Computed values

- the aqueous cleavage of the Ta-O bond of TaO(OH)2-OTaO(OH)2 (a cluster model of Ta2O5) by acid hydrolysis with H3O⁺, 2 further explicit waters, etchant at 1 mol/L, hydrolysis: B3LYP-D4/C-PCM (remark: this method missed its lab check; rough, as its top isn't a saddle; the metal has fewer neighbors than in many solids, so may react far more easily than its film; the metal may hold too few waters; ωB97M-V's barriers on metals are below measured ones; forms with a further bridge, which can be much lower, were left out) rise in G at 25 °C evaluated between the same two points as the ωB97M-V barrier 43.9 kJ mol⁻¹
- Ga_Ni in NiSi(010) (Ni/Si-terminated, site depth 5.0 Å), axes b < a < c: RPBE on rescaled rev-vdW-DF2 geometries (remark: the same calculation in rev-vdW-DF2 missed its lab check on pure metals) substitutional formation energy E_f (μ_Ga from gaseous GaH3 minus 3/2 H2, μ_Ni from ferromagnetic solid Ni) 1.22 eV
- amorphous SiBCN network in which 8% of the atoms are hydrogen (simulation cell Si28B24N54C8H10), reaction B-C + CH3OH → B-OCH3 + H-C of one molecule with one B-C bond, at one 1.55 Å bond picked as typical, with the attacked B bonded to 2 N and 1 C, and the leaving C to 2 B and 2 Si at angles of 99°, 111° and 118° to the bond: r2SCAN+rVV10 (remark: the glass is a bond-switching model; this glass's gap and easiest reactions may be those of defects) calculated Γ-point band gap of the cell before the molecule is introduced 2.67 eV, calculated zone-center band gap of the supercell with the intact molecule next to the reaction site 2.68 eV, calculated HOMO–LUMO gap of the transition-state cell at Γ 2.72 eV, calculated Γ-point band gap of the product supercell 2.83 eV
- 4H-SiC(000-1) with each top C singly capped by H, 6.1 H per nm² of which are replaced by Br, 0.98 nm² cell: r2SCAN+rVV10 (remark: on the hexagonally stacked one of this polytype's two terraces) Q_Bader (mean, before modification) of surface C that ends up bonded to 1 added Br -2.19 e, average Bader charge on surface C atoms with 1 added Br, after surface modification -2.09 e, avg. C-Si back bond length, surface before modification, intact bonds, surface C with 1 added Br 1.873 Å, mean C–Si back-bond length after modification, intact back bonds of surface C bonded to 1 added Br 1.881 Å
- ordered Ga0.75Al0.25P (space group P-43m), substitutional K impurity at the Al site (K_Al), an ordered alloy: DD-RSH-CAM (-/2-) level relative to the valence band maximum 1.31 eV, (-/2-) level's depth below the conduction band minimum 1.06 eV
- β-Si3N4(0001) with NH2 at 6.0 × 10¹⁴ cm⁻² and NH at 6.0 × 10¹⁴ cm⁻², reaction N-H* + SnCl4 → N-SnCl3* + HCl (first ligand exchange), 1.50 nm² cell: HSE06-D3(BJ)//r2SCAN+rVV10 (remark: not checked against measurements) energy change on reactant adsorption (adsorbed minus separated) -1.32 eV, ΔE_rxn (separated reactants → separated products) -0.03 eV, relative energy of the adsorbed product state before desorption (separated reactants = 0) -0.15 eV, desorption energy of the gas-phase product 0.12 eV
- bare a-Al2O3 surface, surface Al atom (bonded to 3 O, and to Cl of the adsorbate; 0.5 Å below the adsorbate-free surface's top heavy atom) beside intact adsorbed AlCl3, coverage 0.90 per nm²: HSE06 ΔSCF on r2SCAN+rVV10 geometries (remark: its lab check passed, but had no case like this; one small patch, and a learned potential made the glass; partly dissociated, with a bond stretched by over 18%; its calibration, in a metal, may not carry over; a bond of the surface opens) binding energy Eb of the aluminum 2p3/2 level with respect to the vacuum level of the surface without adsorbates (calibrated to one measured line) 80.75 eV
- gaseous Hf(NMe2)3(NSi2H6)⁺, doublet, rearranged, cation of: tris(dimethylamido)(disilylamido)hafnium: ωB97X-D3(BJ) shortest Hf–N interatomic distance 2.002 Å
- hafnon (HfSiO4), substitutional Sn impurity at the Hf site (Sn_Hf), charge +1, spin 1/2, about C1 symmetry, nucleus: Hf with 8 O at 2.05 to 2.28 Å, 2.12 Å from the atom with the most spin: PBEsol on HSE06 geometries (remark: the isotropic part lacks core polarization) ¹⁷⁷Hf Fermi contact hyperfine interaction -10.7 MHz, ¹⁷⁷Hf anisotropic hyperfine parameter b (A∥ = a + 2b) -0.35 MHz
- the reaction SiH4* → SiH3* + H* on Si-terminated tetragonal MoSi2(112) precovered with 1.8 C6H6 per nm², 1.65 nm² cell: harmonic transition-state theory on rev-vdW-DF2 (remark: this method missed its lab check on clean surfaces' barriers) log10 of the forward rate constant in s⁻¹ at 200 °C 7.2, log10 of the forward rate constant in s⁻¹ at 300 °C 7.8, log10 of the forward rate constant in s⁻¹ at 400 °C 8.3, log10 of the reactive sticking coefficient at 300 °C, neglecting site blocking by the layer -3.4
- ordered In0.25Al0.75As (space group P-43m), substitutional Sn impurity at the Al site (Sn_Al), an ordered alloy: DFT-HSE06 (remark: a lower state may be missing; a charge may not be stable; this method missed its lab check) (+/0) level relative to the valence band maximum 1.94 eV, donor ionization energy (+/0) 0.21 eV, acceptor ionization energy (0/-) 2.06 eV, (0/-) level's depth below the conduction band minimum 0.09 eV
- amorphous Ga-Zn-O with Ga:Zn = 2:1, O atom (bonded to 2 Ga and 1 Zn; 2.91 Å from the defect) (the higher in coupling of 2 such) at an O vacancy with two H 3.4 and 5.8 Å away (charge +2; as one H on metal and a hydroxyl; the missing O was bonded to 2 Ga and 1 Zn; the metals nearest to the vacant site are Ga at 1.7 Å, Ga at 2.0 Å, Zn at 2.2 Å, Ga at 3.3 Å and Zn at 3.4 Å): LAK on r2SCAN geometries (remark: such values missed their lab check; a learned potential made the glass; includes a lasting rearrangement of the glass) nuclear quadrupole coupling constant C_Q of ¹⁷O 5.47 MHz
- near-interface N_Si–H complex in SiO2/Si(001) model 2, 3.1 Å into the Si from interface 1: DFT-r2SCAN (remark: one site in one model; shallow levels aren't counted) equilibrium charge state for any Fermi level position in the Si gap 0.00 e
- amorphous In-Ga-Zn oxide (In:Ga:Zn = 3:2:1), O atom (bonded to 4 In at 2.13 to 2.32 Å), defect-free, quenched sample 8: HSE06 on r2SCAN geometries (remark: such values missed their lab check; a learned potential made the glass) nuclear quadrupole coupling constant C_Q of ¹⁷O 2.67 MHz
- Ni(CH2CHCH2)2* → Ni(CH2CHCH2)(CH2CHCH)* + H* reaction on Ni-precovered (22.9 Ni/nm²), Ni-terminated δ-Ni2Si(100) with axes b < a < c, 1.05 nm² cell: RPBE//rev-vdW-DF2 (remark: the program warned about an electronic state) saddle-point energy with respect to the gaseous reactant -1.12 eV, transition-state destabilization relative to the clean surface, both energies referenced to the gas (positive = less stable) -0.57 eV
- bare Ru(0001) surface, surface Ru atom (bonded to 9 Ru, and to O of the adsorbate; 0.1 Å above the adsorbate-free surface's top heavy atom; one of 3 alike) beside intact adsorbed Hf(OEt)4, coverage 0.63 per nm²: r2SCAN ΔSCF on r2SCAN+rVV10 geometries (remark: its lab check passed, but had no case like this) Ru 3d5/2 binding energy (referenced to the Fermi level, calibrated to one measured line) 279.86 eV, Ru 3d5/2 binding energy shift relative to the substrate peak -0.14 eV, Ru 3d5/2 XPS shift due to initial-state effects, measured from the substrate's own peak -0.06 eV, core-hole screening contribution to the Ru 3d5/2 BE shift relative to the substrate signal -0.08 eV